| Crystal | Space group | Method | Barrier to sliding [meV/Å²] | Barrier to sliding, at the harder gap if there are two [meV/Å²] |
|---|---|---|---|---|
| NbTe3 | #63 | optB86b-vdW | 9.90 | 9.90 |